At the r2SCAN level, O interstitial defect in amorphous InGaZnO4, cooling rate = 270 K/ps (site with a peroxide configuration at q = 0, one O bonded to two Zn (1.91, 1.98 Å), the other to Ga (1.91 Å) and Zn (2.16 Å), E_F at the CBM, referenced to ½O2) (remark: a learned potential made the glass; not checked against measurements, and a related check on crystals missed; one site in one model) shows a formation energy of the defect in the 0 charge state of 0.49 eV and a formation energy of the defect in the -2 charge state of -1.36 eV.
According to PBEsol, SrTiO3 (perovskite) (biaxially strained (110) film, ε = 0%, space group R3c, pseudo-cubic frame with a ≤ b) (remark: not checked against measurements; functionals disagree on how polar it is; its symmetry isn't settled; omits the quantum motion that keeps real SrTiO3 non-polar) has a mean Ti polar displacement ⟨u_a⟩ of 0.051 Å, an average b-axis polar displacement of titanium atoms of 0.051 Å and an average polar displacement of Ti along c of 0.049 Å.
According to r2SCAN, an added In atom in organosilicate glass (SiCOH), methyl-to-silicon ratio 2:3 (defect charge +2, energetically preferred site of each cell, arithmetic mean over cells) (remark: the glass is a bond-switching model) has a Bader effective charge of In, positive for electron loss of 1.46 e and a total magnetisation of 1 μB.
According to HSE06, molybdenum at an interstitial site (Mo_{i}) in ordered Sc0.125Al0.875N in Cm, #8 (ordered alloy) (remark: a lower state may be missing; less sure for a partly filled d or f shell; a charge may not be stable; the host's gap may be too narrow; this method missed its lab check) has a charge-state transition level (+4/+3) referenced to the VBM of 0.87 eV and a charge-state transition level (+4/+3) under the CBM of 4.51 eV.
According to ωB97M-V//ωB97X-D3(BJ), the gas-phase dissociation ZnH(OSiMe3)⁺ → ZnH⁺ + OSiMe3 (remark: not checked against measurements) has a 0 K dissociation energy of 3.53 eV.
According to RPBE ΔSCF on r2SCAN+rVV10 geometries, a surface O atom (bonded to 3 Mo, and to Hf of the adsorbate; 0.2 Å above the adsorbate-free surface's top heavy atom; one of 2 alike) beside reacted HfCp2Me2 (split into C11H13Hf (on O) and CH3 (on Mo)) on Mo(110), with half a layer of O in threefold hollows (2×1) (coverage 0.89 per nm²) (remark: its lab check passed, but had no case like this; other products may be lower) has an O 1s core-electron binding energy (CEBE) from E_F on a scale anchored to one measured line of 530.56 eV.
According to RPBE on rescaled r2SCAN geometries, carbon at an interstitial site (C_{i}) in NiAl in Pm-3m, #221 (preferred site, C from CH4 with H2 evolution) (remark: not checked against measurements) has an energy of solution ΔE_sol (ZPE not included) of 4.30 eV and a dissolution energy with r2SCAN zero-point correction of 3.77 eV.
According to HSE06, C on O's site next to N on O's site in HfZrO4 in Pc (an ordered alloy, in its lowest form at each charge) (remark: not checked against measurements) has a charge-state transition level (+1/0) referenced to the VBM of 3.60 eV, a pressure derivative of the (+1/0) level position above the valence-band maximum of -15 meV/GPa and a d(E_C − E_T)/dp, +1/0 level of 26 meV/GPa.
According to PBEsol on rescaled r2SCAN geometries, a free-standing 1.84 nm thick (110) film of CuAl2 in I4/mcm (17 atomic layers, both faces Al-terminated and cut 1.35 Å above the next Al layer, 300 K, current along [1-1-1]) (remark: not checked against measurements) has a ballistic conductance divided by width (G_b/W) of 19.2 G₀/nm, a ballistic conductance per unit cross-sectional area of 0.806 ×10¹⁵ S/m², a ballistic conductance per area normalized to the bulk value of 0.820 and a σ/σ_bulk in the constant relaxation time approximation with τ = τ_bulk of 0.648.
At the rev-vdW-DF2 level, H adatom on clean Ru(0001) (coverage of 0.99 nm⁻²) (remark: the same calculation in r2SCAN+rVV10 missed its lab check) shows an energy of adsorption, negative when adsorption is favorable of -3.05 eV and an E_ads (vs. ½ H2) of -0.62 eV.
At the PBE0-D3(BJ)//ωB97X-D3(BJ) level, the gas-phase EI fragmentation TiI4 + e⁻ → [TiI3]⁺ + I + 2e⁻ (remark: not checked against measurements; includes a large, rough spin-orbit shift) shows a reaction threshold energy from thermochemistry at 0 K of 10.73 eV.
At the rev-vdW-DF2 level, a bilayer of H-MoSTe (Te-Mo-S from the bottom) on WSe2 in AbA CaC stacking (sites lettered from the bottom, anions in capitals, strained to a common lattice) (remark: not checked against measurements) shows a Δφ (electrostatic potential in vacuum, above minus below) of -1329.5 mV, an interlayer shear mode (SM) frequency for rigid layers of 16.4 cm⁻¹ and a LB mode frequency (rigid-layer approximation) of 26.9 cm⁻¹.